{"formula": "Nb7Sn", "sg": "I4/mmm, no. 139", "xc": "GGA-PBEsol", "lowest optical phonon frequency at Γ (imaginary shown as negative) [cm⁻¹]": 83.30}
{"formula": "In4Al2P5As", "sg": "P3m1, no. 156", "case": "-0.8% biaxial strain in the (0001) plane", "xc": "HSEsol", "calculated E_g^dir [eV]": 1.478}
{"formula": "Sr2FeTaO6", "sg": "P4/mmm, no. 123", "case": "+3% biaxial strain in the (001) plane", "xc": "v2-sregTM", "magnetization M [μ_B/atom]": 0.45}
{"formula": "NaAlSi", "sg": "P4/nmm, no. 129", "case": "+1% biaxial strain in the (001) plane", "xc": "GGA-PBEsol", "out-of-plane strain normal to (001) [%]": -0.582}